First-principles data

Crystal	System	Functional	Remark	net Bader charge on the molecule [e]	Internuclear distance of the longest bond in the molecule [angstrom]	Displacement of the most displaced atom of the amorphous host [angstrom]	Deformation energy of the glass [eV]
amorphous SiO2 of ordinary density, built by bond switching	one H2O molecule, at one cell's lowest site, centred 2.67 Å from the nearest atom of the undisturbed glass, closest contact H to O 1.87 Å, at rest	r2SCAN+rVV10	the glass is a bond-switching model	-0.01	0.972	0.16	0.07